Simulation summary

[rev-vdW-DF2] beta-PdCu: DOS near E_F (about ±0.4 eV) = 1.155 states/eV per atom
[DFT-r2SCAN] BaSrZn2Si2 (space group P4mm): E_f = -0.4 eV atom⁻¹
[revTPSS] CdSSe2 (space group C2/m): DOS near E_F (about ±0.4 eV) = 0.105 states/eV per atom
[DFT (LDA)] rhombohedral TiSeHBr (space group R3m) (remark: doubtful: it includes the strain energy of another functional's geometry): E_f = -1.1 eV atom⁻¹
[PET-OMAD-S (machine-learned potential)] orthorhombic Nb5V5Pd2 (space group Pmma), (2+2) SL: E_f = 0.0 eV atom⁻¹
[MACE-MPA-0 (machine-learned potential)] Hf3Al (space group Pmmn): E_f = -0.2 eV atom⁻¹
[mBEEF] orthorhombic TaMoRu2Si2 (space group Pmm2), (1+1) SL: V/N = 14 Å³ per atom
[vdW-DF2] tetragonal MnCuCo4Sn2 (space group P4/mmm), (1+1) SL (remark: doubtful: it relaxed to a cell whose proportions differ from the given one's by over 8%): V/N = 14 Å³ per atom
[AM05] tetragonal HfTiFe4Al2 (space group P4/mmm), (1+1) SL: calculated band gap E_g = 0.0 eV
[DFT-PBEsol] tetragonal BaCrNiAs2 (space group I-4m2): total magnetic moment per atom = 0.4 μB per atom
[DFT-PBEsol] orthorhombic Li2MnBr4 (space group Cmmm): V/N = 23 Å³ per atom
[DFT-HSE06] orthorhombic MnFeCo2Si2 (space group Pmc21), (1+1) SL (remark: doubtful): E_f = -0.3 eV atom⁻¹